We ran r²SCAN+rVV10 on the (11-1) surface of ScTeSe4 [C2/m] and found that its surface energy γ is 0.28 J/m2.
When Sr₂FeAlO₆ [P4/mmm] is calculated with DFT (r2SCAN), the compression modulus is 170 GPa.
We ran DFT (r2SCAN) on TmIn₃Al₈P₁₂ [P1] and found that its heat of formation is -0.67 eV per atom.
When BaZrTeO₆ [P312] is calculated with DFT (r2SCAN), the compression modulus is 89 GPa.